Calculated properties

Task: estimate the r²SCAN result for a (100)-oriented CaPbH4 surface (Pmn21) (5.4 Å film).
Answer: surface energy 0.4 J/m²

Task: estimate the SevenNet-l3i5 (machine-learned potential) result for a (10-10)-oriented InZr2C MAX phase surface (11.5 Å film).
Answer: surface energy 1.5 J/m²

Q: What does MACE-MPA-0 (machine-learned potential) give for a (110)-oriented TaZrC2 surface (P4/mmm) (9.2 Å film)?
A: The surface energy is 1.9 J/m².

Task: estimate the PW91 result for a (100)-oriented SnHfO4 surface (Cmmm) (6.8 Å film) (remark: doubtful: it includes the strain energy of another functional's geometry).
Answer: surface energy 0.7 J/m²

Q: What does rev-vdW-DF2 give for a (010)-oriented VTiSi4 surface (P2/c) (16.9 Å film) (remark: doubtful: it includes the strain energy of another functional's geometry)?
A: The surface energy is 2.2 J/m².

Task: estimate the PBEsol result for the (110) surface of RuNiAl2 (P4/mmm) (8.4 Å film).
Answer: surface energy 2.2 J/m²

Q: What does LDA give for the (11-20) surface of Al2PAs (R3m) (6.0 Å film) (remark: doubtful: it includes the strain energy of another functional's geometry)?
A: The surface energy is 1.0 J/m².

Task: estimate the PET-OMat-S (machine-learned potential) result for a (100)-oriented rutile VO2 surface (9.2 Å film).
Answer: surface energy 1.0 J/m²

Task: estimate the EAM (force field) result for the (11-20) surface of hcp Re (P63/mmc) (4.1 Å film).
Answer: surface energy 3.0 J/m²

Task: estimate the r²SCAN result for the (11-20) surface of MgSnAs2 (R3m) (4.3 Å film) (remark: doubtful: it includes the strain energy of another functional's geometry).
Answer: surface energy 0.5 J/m²

Task: estimate the revPBE+D3(BJ) result for a (110)-oriented tetragonal GeO2 surface (6.3 Å film) (remark: doubtful: it includes the strain energy of another functional's geometry).
Answer: surface energy 1.1 J/m²

Q: What does PBEsol give for a (0001)-oriented Ag2Li surface (P-3m1) (6.9 Å film)?
A: The surface energy is 1.0 J/m².

Task: estimate the PET-OMat-S (machine-learned potential) result for a (110)-oriented Al2CuRh surface (P4/mmm) (6.3 Å film).
Answer: surface energy 1.3 J/m²

Q: What does RPBE give for the (11-20) surface of Ga2Te3 (R-3m) (6.1 Å film) (remark: doubtful: it includes the strain energy of another functional's geometry)?
A: The surface energy is 0.2 J/m².

Q: What does EAM (force field) give for a (110)-oriented CsCl-type AlCo surface (8.0 Å film)?
A: The surface energy is 2.8 J/m².

Q: What does r²SCAN give for the (110) surface of TiVGe2Si2 (F222) (10.3 Å film)?
A: The surface energy is 2.0 J/m².

Q: What does PET-OMat-S (machine-learned potential) give for the (11-20) surface of HfNbN2 (P-6m2) (6.1 Å film)?
A: The surface energy is 2.1 J/m².

Task: estimate the PBE result for a (110)-oriented TiNaRbF6 surface (F-43m) (12.0 Å film).
Answer: surface energy 0.3 J/m²

Task: estimate the PBEsol result for a (110)-oriented AlNiRuTa surface (P4mm) (10.7 Å film) (remark: doubtful: it includes the strain energy of another functional's geometry).
Answer: surface energy 2.2 J/m²

Q: What does PBEsol give for a (101)-oriented WLi4O4 surface (I4/m) (8.7 Å film)?
A: The surface energy is 0.4 J/m².

Task: estimate the PBE result for the (100) surface of ZrTiN (Pmn21) (4.8 Å film).
Answer: surface energy 2.2 J/m²

Q: What does SevenNet-l3i5+D3(BJ) (machine-learned potential) give for the (11-20) surface of MgSiO3 (R3c) (9.7 Å film)?
A: The surface energy is 1.6 J/m².

Task: estimate the r2SCAN+D4 result for a (11-20)-oriented Al2O3 surface (R-3) (4.8 Å film) (remark: doubtful: it includes the strain energy of another functional's geometry).
Answer: surface energy 1.8 J/m²
In experiments on Al2O3 (phase not stated), the mean surface energy is 0.905 J/m² (polycrystal).

Task: estimate the PBE result for the (11-20) surface of ScZnAlO4 (R3m) (6.4 Å film) (remark: doubtful: it includes the strain energy of another functional's geometry).
Answer: surface energy 1.2 J/m²

Task: estimate the LDA result for a (110)-oriented PbGe surface (F-43m) (11.4 Å film).
Answer: surface energy 0.8 J/m²

Task: estimate the EAM (force field) result for a (001)-oriented FeCo surface (Imma) (4.0 Å film).
Answer: surface energy 1.8 J/m²

Q: What does LDA give for a (100)-oriented Sn2VSc surface (Pmn21) (4.2 Å film) (remark: doubtful: it includes the strain energy of another functional's geometry)?
A: The surface energy is 1.2 J/m².

Task: estimate the PBEsol result for a (100)-oriented VHfO4 surface (P21) (4.8 Å film).
Answer: surface energy 1.2 J/m²

Q: What does PBE give for a (10-10)-oriented hexagonal MnSb surface (7.1 Å film)?
A: The surface energy is 0.8 J/m².

Task: estimate the PBEsol result for a (10-10)-oriented MoP surface (P63/mmc) (11.1 Å film).
Answer: surface energy 1.7 J/m²

Q: What does PBEsol give for a (100)-oriented PdSeS surface (Pca21) (11.6 Å film)?
A: The surface energy is 0.6 J/m².

Q: What does vdW-DF-cx give for a (11-20)-oriented ordered Sc0.25Al0.75N surface (P3m1) (8.0 Å film) (remark: doubtful: it includes the strain energy of another functional's geometry)?
A: The surface energy is 2.2 J/m².